First-principles data

Ce2PbAt2 (P-3m1, trigonal)
functional: r2SCAN+rVV10
formation energy from the elements: -1.10 eV/atom

Y3Ag2Ga intermetallic (P4/mmm, tetragonal)
functional: r2SCAN meta-GGA
reflectance dip wavelength: 440 nm
reflectance at the dip: 40 %

CuCrP2Se6 (C2, monoclinic)
functional: r2SCAN+rVV10 shifted to the HSE06 gap
refractive index n along [010] at λ = 589 nm: 2.11
index of refraction for a-polarized light (589 nm): 2.50
refractive index along c* at a wavelength of 589 nm: 2.54

C16H14CoN2O5 (P-1, triclinic)
functional: HSE06 hybrid DFT
calculated band-gap energy: 3.23 eV

KHSO5·H2O (C2/c, monoclinic)
functional: r2SCAN+SOC
electronic band gap at the r2SCAN+SOC level: 5.49 eV

yttrium zinc germanide YZnGe (P-6m2, hexagonal)
functional: r2SCAN meta-GGA
ε2 at 3 eV excluding the intraband (Drude) term: 12
ε2 at 5 eV excluding the intraband (Drude) term: 10

TiWCr4 intermetallic (F-43m, cubic)
functional: r2SCAN meta-GGA
reflectivity for light of wavelength 450 nm: 60 %
reflectivity for light of wavelength 550 nm: 66 %
reflectivity for light of wavelength 633 nm: 66 %
reflectivity for light of wavelength 650 nm: 66 %

ZrTi2Ni3PdAs4 (Pm, monoclinic)
functional: r2SCAN meta-GGA
stiffness coefficient c44: 74.3 GPa
stiffness coefficient c55: 57.3 GPa
stiffness coefficient c66: 68.7 GPa
stiffness coefficient c15: -2.9 GPa
stiffness coefficient c25: -3.2 GPa
stiffness coefficient c35: -4.0 GPa

Sr2Au3Sn4Bi intermetallic (P-4m2, tetragonal)
functional: r2SCAN meta-GGA
ε2 at 3 eV excluding the intraband (Drude) term: 14
ε2 at 5 eV excluding the intraband (Drude) term: 5.3

La3Au7Ga4 intermetallic (C2/m, monoclinic)
functional: r2SCAN meta-GGA
plasma energy: 3.34 eV
RMS Fermi velocity: 3.94 ×10⁵ m/s
electrical resistivity times electron MFP: 19.3 ×10⁻¹⁶ Ω m²
minimum plasma frequency: 2.71 eV
highest plasma frequency ωp in any direction: 4.03 eV
ρλ product along the best axis: 13.8 ×10⁻¹⁶ Ω m²

C14H4O6 (P2_1/c, monoclinic)
functional: r2SCAN+rVV10
average volume of carbon atoms by Bader partitioning: 8.6 Å3
average volume of hydrogen atoms by Bader partitioning: 5.5 Å3
average volume of oxygen atoms by Bader partitioning: 16.0 Å3

potassium silver plutonium selenide K4AgPu3Se8 (R-3m, rhombohedral)
functional: r2SCAN+rVV10
m(Ag): -0.07 μ_B
m(Pu): 4.47 μ_B

tin telluride Sn5Te7 (P-3m1, trigonal)
functional: r2SCAN+rVV10
Re(ε) at 633 nm: 9.5
ε″(633 nm): 15

C26H30Cl2F2N4O2Pd (P-1)
functional: r2SCAN+rVV10
conduction-band effective mass: 12.00 mₑ

C15H12N2O3 (P2_1, monoclinic)
functional: r2SCAN+rVV10
hydrostatic pressure coefficient of the energy gap: -54.8 meV/GPa
calculated V(dE_g/dV): 0.60 eV
calculated V(∂Eg^dir/∂V): 0.57 eV
K: 10.9 GPa

Ca3NiCu2Al6 intermetallic (R-3m, rhombohedral)
functional: r2SCAN meta-GGA
stiffness coefficient c11: 147 GPa
stiffness coefficient c12: 36.7 GPa
stiffness coefficient c13: 47.1 GPa
stiffness coefficient c33: 158 GPa
stiffness coefficient c44: 60.0 GPa
stiffness coefficient c14: 1.0 GPa

MnSb3(PO4)4 (Pm, monoclinic)
functional: HSE06 hybrid DFT
calculated band gap in one spin channel: 3.26 eV

magnesium iridium arsenide MgIrAs (Pnma, orthorhombic)
functional: r2SCAN meta-GGA
cell volume per atom: 16.4 Å3/atom

Zr3CoAu intermetallic (C2/m, monoclinic)
functional: r2SCAN meta-GGA
absorption cross section per unit volume of a small sphere in water from 400 to 700 nm: 15 μm²/μm³
absorption cross section per unit volume of a small sphere in water from 700 to 1350 nm: 3.9 μm²/μm³

PdInSn2 intermetallic (P2_1/m, monoclinic)
functional: r2SCAN meta-GGA
Pd–Sn nearest-neighbor distance: 2.79 angstrom
Pd–In nearest-neighbor distance: 2.91 angstrom

radium manganese fluoride RaMnF6 (R-3m, rhombohedral)
functional: r2SCAN+U
manganese 3d occupation number per atom: 4.6
band center ε_3d − E_VBM of occupied Mn states: -3.31 eV
fluorine 2p occupation number per atom: 5.6
band center ε_2p − E_VBM of occupied F states: -1.83 eV

C9H14N2O2 (P21)
functional: r2SCAN+rVV10
energy above the convex hull: 121 meV/atom
cohesive energy (E_coh): 4.62 eV/atom
calculated density: 1.39 g/cm^3

In6SnBi4 intermetallic (P-6m2, hexagonal)
functional: r2SCAN+rVV10
reflectivity for light of wavelength 450 nm: 78 %
reflectivity for light of wavelength 550 nm: 76 %
reflectivity for light of wavelength 633 nm: 75 %
reflectivity for light of wavelength 650 nm: 76 %

lanthanum tungsten nitride LaWN3 (Ama2, orthorhombic)
functional: r2SCAN meta-GGA
electron effective mass along a: 0.27 mₑ
conduction-band effective mass along c: 0.71 mₑ
b-axis electron effective mass: 0.83 mₑ